DFT results

Rb3YbV2O8 [P-3m1] was studied in r2SCAN, where its valence band edge splitting ΔEv between spin channels equals 0.36 eV and its fully spin-polarised energy range at the bottom of the conduction band equals 2.50 eV.